Compound & Symmetry & System & lab value & Theory & Remark & Result \\
\hline
Fe2MnPd & Fm-3m, #225 & - & - & MS-PBEl & - & density of states within about 0.2 eV of the Fermi level 0.911 states/eV per atom; mean Fermi velocity 2.953 10⁵ m/s; spin polarisation near the Fermi level -70.44 %; largest spin moment on one atom 3.202 μB \\
Rh3Al3Si & R-3m & - & - & HSE06 hybrid DFT & - & calculated band gap 0.00 eV \\
Rb2YBiS4 & P2/m, #10 & - & - & vdW-DF3-opt2 & - & volume 27.7 Å³/atom \\
Bi2Si3O9 & P6_3/m, #176 & -0.75% biaxial strain parallel to (10-10) & - & r2SCAN meta-GGA & - & lattice constant c 9.445 Å; density 5.640 g/cm³; mean distance to the nearest neighbour 1.693 Å; shortest distance from Bi to its first shell of neighbours 2.152 Å; longest distance from Bi to its first shell of neighbours 2.160 Å; strain normal to the (10-10) plane 0.331 % \\
TiBi & Pm-3m, #221 & - & - & optB88-vdW & doubtful: it includes the strain energy of another functional's geometry & formation energy 0.09 eV/atom \\
Lu2ZnSi & P4/mmm, #123 & - & - & SevenNet-0 (machine-learned potential) & - & elastic constant C44 24.41 GPa; Poisson's ratio (Hill average) 0.377; longitudinal speed of sound in a polycrystal 3.356 km/s; transverse speed of sound in a polycrystal 1.494 km/s; elastic Debye temperature 184.3 K \\
NiAuSn6 & R-3, #148 & - & - & r²SCAN-L & - & density of states within about 0.2 eV of the Fermi level 0.429 states/eV per atom \\
ScPd6Ge2 & P-62m, #189 & at the lattice parameters of ScPd6Sn2 & - & DFT (PBEsol) & - & bulk modulus 102 GPa \\
Ca2Ag7AuP4 & Pm, #6 & -2.4% biaxial strain parallel to (001) & - & r2SCAN meta-GGA & - & volume 18.2 Å³/atom \\
ScPS2 & C2/c, #15 & - & - & DFT-LDA & - & density of states within about 0.2 eV of the Fermi level 0.402 states/eV per atom \\
PbSnTe2 & Amm2, #38 & - & - & N12 & - & calculated band gap 0.28 eV \\
PtRu5Al6 & Cmmm, #65 & - & - & MS0 & doubtful: it includes the strain energy of another functional's geometry & formation energy -0.89 eV/atom \\
Fe3Co & Immm, #71 & +3% biaxial strain parallel to (010) & unstrained Fe3Co (phase not stated): saturation moment per atom 2.5 μB (approximate peak value of Fe-Co alloys near this composition) & r2SCAN meta-GGA & - & net magnetic moment 2.52 μB/atom \\
Zn2Sn2BiAsSb2 & P1 & -2.4% uniaxial strain along [001] & - & DFT (PBEsol) & - & lattice constant a 6.214 Å; lattice constant b 6.264 Å; lattice constant c 7.449 Å; density 6.232 g/cm³; mean distance to the nearest neighbour 2.569 Å; shortest distance from Sn to its first shell of neighbours 2.646 Å \\
Sc4TiMnNi6 & P-3m1, #164 & - & - & BEEF-vdW & - & density of states within about 0.4 eV of the Fermi level 0.920 states/eV per atom; spin polarisation near the Fermi level -8.42 %; largest spin moment on one atom 2.998 μB \\
scheelite-type BaMoO4 & I41/a & - & optical gap 4.5 eV (scheelite, powder, ball-milled 5 h at 500 rpm, crystallite size 24 nm, UV-Vis absorption) & GW (G0W0@HSE06) & - & calculated band gap 6.96 eV \\
KTlC2O6 & R-3, #148 & - & - & WC & doubtful & hole mass (harmonic mean over directions) 3.289 m_e \\
C14H8S2 & P2_1/c, #14 & - & - & r²SCAN+D3(BJ) & doubtful: the cell isn't fully relaxed & hole mass (harmonic mean over directions) 2.633 m_e \\
V3Mn3Sb2 & R32, #155 & - & - & r2SCAN meta-GGA & doubtful: a missing or small moment may come from starting with too little spin, or none & formation energy 0.11 eV/atom \\
Pb2BiTaO6 & P4/mmm, #123 & - & - & DFT (PBEsol) & - & formation energy -1.56 eV/atom \\
BaSr2CaS4 & Cmmm, #65 & - & - & PBE0 & - & calculated smallest direct gap 3.991 eV \\
Zr2IrCo & R-3m, #166 & - & - & DFT (PBEsol) & - & net magnetic moment 0.00 μB/atom \\
LiHTe & Pmc2_1, #26 & - & - & DFT (PBEsol) & doubtful & mean electron effective mass 0.49 m_e \\
La5InSe4 & I4/m & - & - & SG4 & - & density of states within about 0.2 eV of the Fermi level 0.478 states/eV per atom \\